Simulation summary

r2SCAN run on hexagonal Sc2Zr3Pt3 (#193) finished: bulk elastic modulus = 136 GPa